Task: estimate the DLPNO-CCSD(T)/CBS//B3LYP-D4 plus ωB97M-V/SMD solvation result for the cleavage of the Si-Si bond in the Si model cluster SiH(SiH3)2-SiH3 by HO2⁻ in aqueous solution with retention of the anion's O-O bond (associative pathway, 3 additional explicit waters, etchant concentration 1 mol/L) (remark: this method missed its lab check).
Answer: Gibbs energy barrier at 25 °C (largest rise from the reactants or any minimum reached first) 91.1 kJ/mol and log10 of the Eyring rate per bond in s⁻¹ (25 °C, 1 mol/L of etchant) -3.2

Q: What does transition-state theory on HSE06-D3(BJ)//r²SCAN+rVV10 give for tetraisopropoxohafnium adsorbed on a full inhibitor layer of bis(dimethylamino)dimethylsilane (bound by SiMe2(NMe2)2 + H* → SiC4H12N* + C2H7N; 2.1 per nm²) on amorphous SiO2 surface with an OH density of 4.1 nm⁻² (in-plane cell area 1.45 nm², pressure of the gas 10 Pa) (remark: not checked against measurements; one patch of a glass that a learned potential made; the slab has a lower form; with estimated vibrations)?
A: The log10 of the equilibrium fractional coverage by the intact molecule, ignoring reactions (250 °C) is -8.7.

Q: What does harmonic transition-state theory on rev-vdW-DF2 give for the reaction Mo(PhEt)* → Mo* + PhEt* on Mo(110) precovered with 8.0 O per nm² (1.12 nm² cell, PhEt: ethylbenzene) (remark: this method missed its lab check on clean surfaces' barriers; only an estimate, as no saddle converged)?
A: The log10 of the forward rate constant in s⁻¹ (200 °C) is -7.8, the log10 of the forward rate constant in s⁻¹ (300 °C) is -4.0 and the log10 of the forward rate constant in s⁻¹ (400 °C) is -1.3.

Task: estimate the PBEsol ΔSCF on r²SCAN geometries result for a nearest-neighbor B_C–C_i pair in 4H-silicon carbide (4H polytype, charge -1, on the C site with 4 Si at 1.89 Å, atom: C with 1 B at 1.45 Å and 3 Si at 1.78 to 1.93 Å, part of the defect) (remark: such values missed their lab check).
Answer: core-level C 1s binding-energy shift (relative to the mean over C's sites in the perfect crystal) -1.75 eV

Task: estimate the DFT-LDA result for rutile TiO2 with 2 Y for Ti and 2 interstitial Li in 8 formula units (lowest arrangement found, stress-free, space group C2, the ideal rutile cell's axes a ≤ b, single domain at 0 K and fixed strain) (remark: the same calculation in r2SCAN+rVV10 missed its lab check; functionals disagree over twofold along one direction; functionals disagree on how polar it is; the cell is polar, so this may be a frozen ferroelectric's response; undoped rutile TiO2 comes out much too soft).
Answer: lowest principal static permittivity 20.7, middle principal static permittivity 52.4 and highest principal static permittivity 111

Q: What does r²SCAN+rVV10 give for O2 adsorbate on non-crystalline InGaZnO4 with an areal density of 6.9 OH groups per nm² (coverage 0.86 × 10¹⁴ cm⁻², molecular state) (remark: not checked against measurements; one small patch, and a learned potential made the glass; the surface is metastable, as it has a lower form)?
A: The adsorption energy (negative if bound) is -0.24 eV.

Q: What does ωB97X-D3(BJ) give for gaseous TaI4 (name: tantalum tetraiodide)?
A: The Hirshfeld charge on the Ta atom is 0.28 e, the Hirshfeld charge on each I atom is -0.07 e, the Hirshfeld spin population on the Ta atom is 0.76 and the Hirshfeld spin population on each I atom is 0.06.

Q: What does r2SCAN meta-GGA give for a Mn_B center in c-boron nitride (lowest formation energy configuration for each q) (remark: the spin is unsure; not checked against measurements)?
A: The transition level above valence band (+1/0) is 1.62 eV, the pressure coefficient of the transition level's height above the valence band (+1/0) is 11 meV/GPa and the pressure coefficient of the transition level's depth below the conduction band (+1/0) is -8 meV/GPa.

Q: What does LAK on r²SCAN geometries give for a Ga atom (bonded to 4 O at 1.81 to 1.89 Å) in amorphous GaZnO_x (Ga/Zn = 1/1) (non-defective cell, melt-quench realization 2) (remark: such values missed their lab check; a learned potential made the glass)?
A: The quadrupole coupling C_Q of ⁷¹Ga is 18.2 MHz.

Task: estimate the PBEsol on HSE06 geometries result for the model's 36 Ga atoms bonded to four As in the GaAs in a stack of HfO2 layer on the (110) surface of GaAs (remark: atoms' shifts narrowly missed their lab check; one small model of the interface).
Answer: mean initial-state Ga 2p binding-energy shift (relative to the mean line inside the GaAs) -0.01 eV, lowest initial-state Ga 2p binding-energy shift (relative to the mean line inside the GaAs) -0.13 eV and highest initial-state Ga 2p binding-energy shift (relative to the mean line inside the GaAs) 0.14 eV

Q: What does r²SCAN+rVV10 give for regular Zn-O bond near the a-Al2O3/a-InGa3Zn2O8 interface (0.5 Å into the amorphous InGa3Zn2O8 from interface 2, total charge 0, reaction: among the atoms of Zn-O + H2O, a step that breaks O-Al, Al-O and O-H and forms In-O, O-Al and O-H) (remark: one path at one site in one model; not checked against measurements)?
A: The energy of the initial state relative to the neutral site alone and H2O in the gas is -0.25 eV and the energy of the final state relative to the neutral site alone and H2O in the gas is -0.03 eV.

Task: estimate the BEEF-vdW on rescaled rev-vdW-DF2 geometries result for near-surface diffusion of atomic O into the Rh(110) slab (1.6 O atoms/nm², from the lowest-energy site within 2.15 Å below the surface to the lowest-energy site at a depth of 2.15–4.3 Å).
Answer: overall barrier (without zero-point energy) 1.21 eV